When Al-N bond breaking by HF₂⁻(aq) in AlN modeled as an Al(NH₂)₂(NH₃)-NHAl(NH₂)₂(NH₃) cluster (3 extra explicit H2O, [etchant] = 1 M, incoming ligand coordinates to the metal first) is calculated with PBE0-D3(BJ)/SMD//B3LYP-D4 (remark: this method missed its lab check; the change with temperature is unreliable; the metal has fewer neighbors than in many solids, so may react far more easily than its film; the metal may hold too few waters; ωB97M-V's barriers on metals are below measured ones; forms with a further bridge, which can be much lower, were left out), the log10 of the Eyring rate per bond in s⁻¹ (80 °C, 1 mol/L of etchant) is 5.9.

We ran LAK on r2SCAN geometries on an O atom (bonded to 3 Ga; 3.73 Å from the defect) at interstitial H (charge -1; as a hydroxyl; nearest metals Ga at 2.3 Å, Zn at 2.4 Å, Ga at 2.6 Å, Ga at 2.7 Å and Zn at 2.8 Å) in amorphous Ga-Zn oxide (Ga:Zn = 1:2) (remark: such values missed their lab check; a learned potential made the glass; it may ionize in a larger cell; metals trap two of the electrons, and in HSE06 such forms are almost never as stable as charge +1) and found that its quadrupole coupling C_Q of ¹⁷O is 5.49 MHz.

We ran DFT-PBEsol on zinc-doped Hf₀.₅Zr₀.₅O₂ in the polar Pca2_1 phase, Zn on 3.12% of cation sites with compensating V_O on 1.56% of O sites ((111) layer under equibiaxial strain of 0%, one Zr₁₆Hf₁₅ZnO₆₃ special quasi-random cell, domain-wall-free switching through Pbcm with oxygen displaced across the cation layers) (remark: not checked against measurements) and found that its switching barrier is 145.7 meV per formula unit, its energy of the reversed state relative to the start, with the dopants left in place is 0.6 meV per formula unit and its spontaneous polarization (half the charge switched along c) is 66.4 μC/cm².

When the aqueous oxidation of the Si-Si bond of Si(OH)F-Si on an edge of a ten-atom cage cut from silicon and capped with H, as on a (100) face (a cluster model of silicon) by ClO⁻ (3 further explicit waters, etchant at 1 mol/L, an alternative to the lowest path found, one-step oxidation) is calculated with LC-ωPBE-D3(BJ)/SMD//B3LYP-D4 (remark: this method missed its lab check; only the oxidant's O transfer was searched, and its Cl transfer may be much faster), the Gibbs energy barrier at 25 °C (largest rise from the reactants or any minimum reached first) is 44.6 kJ/mol.